Simulation summary

| formula | symmetry | method | remark | 193 nm refractive index |
|---|---|---|---|---|
| Ba2GeS3 | C2/c | r2SCAN | doubtful | 1.843 |